Calculated properties

With r2SCAN, we obtain for Cu in place of an interfacial Ni atom in the NiAl(110)/Ru(0001) coincidence cell (solute on the most open Ni site, interfacial coverage 1 atom / 0.93 nm², surface cells matched 8:15, rotation 30°, Ru strained -0.2% and -2.2%) (remark: not checked against measurements; an idealized interface, with no sites tried inside the Ru) a segregation energy from a substitutional site in bulk NiAl (negative if bound) of -0.36 eV.

Calculations on Cu substituting for Ni at the Σ5 (210)[001] symmetric tilt grain boundary in NiAl with the CsCl structure (areal solute density 1/0.73 nm⁻²) with RPBE (remark: not checked against measurements) yield a segregation energy from a substitutional site in bulk NiAl (negative if bound) (most stable site) of -0.27 eV.